{"compound": "BaCaC4N4S4", "space_group": "C2, No. 5", "method": "HSE06 hybrid DFT", "average nearest-neighbor distance at the 8-coordinate Ba site [Å]": 3.076}